DFT results

Formula; System; Functional; Remark; Binding energy against the free atom (positive if bound) [eV]
single nickel adatom on the hydrogen-terminated (111) surface of silicon (one hydrogen atom per top-layer atom); surface reaction allowed; HSE06+D3(BJ)//r2SCAN+rVV10; "the same calculation in r2SCAN+rVV10 missed its lab check; an atom lies within the surface; it reacts with the surface, and a lower structure may well be missing"; 3.11
single Ta adatom on the Mo(110) surface; no chemical reaction with the support; RPBE; the same calculation in r2SCAN+rVV10 missed its lab check; 6.41
single Pt adatom on the Ta(110) surface; no chemical reaction with the support; RPBE; the same calculation in r2SCAN+rVV10 missed its lab check; 6.52
single Au adatom on TiN(111) with 1 ML of O occupying the sites of the next N layer; no chemical reaction with the support; r2SCAN+rVV10; "this method missed its lab check; rests on an intact structure that is metastable against reacting with the surface; an idealized termination"; 0.60
single Ir adatom on α-cristobalite SiO2(101) with 4.9 NH2 per nm²; no chemical reaction with the support; HSE06+D3(BJ)//r2SCAN+rVV10; "the same calculation in r2SCAN+rVV10 missed its lab check; the surface is metastable, as it has a lower form"; 2.88
single Nb adatom on the Cu(111) surface; no chemical reaction with the support; RPBE; the same calculation in r2SCAN+rVV10 missed its lab check; 2.96
single Pt adatom on the Ir(111) surface; no chemical reaction with the support; r2SCAN+rVV10; this method missed its lab check; 5.17
single Ru atom adsorbed on monolayer 1T-PtSe2; no chemical reaction with the support; r2SCAN+rVV10; this method missed its lab check; 3.03
single Au adatom on clean GaN(10-10); no chemical reaction with the support; DFT-PBEsol; the same calculation in r2SCAN+rVV10 missed its lab check; 2.11
a single Cu adatom on monolayer MoS2; unreacted with the surface; rev-vdW-DF2; the same calculation in r2SCAN+rVV10 missed its lab check; 1.40
single W atom adsorbed on the H-passivated Ge(100)-2×1 surface with one H per dimer atom; surface reaction allowed; rev-vdW-DF2; "the same calculation in r2SCAN+rVV10 missed its lab check; it reacts with the surface, and a lower structure may well be missing"; 5.25
single iridium adatom on the (110) surface of tungsten with half a monolayer of oxygen ordered (2×1) in threefold hollow sites; surface reaction allowed; RPBE; "the same calculation in r2SCAN+rVV10 missed its lab check; it reacts with the surface, and a lower structure may well be missing"; 5.37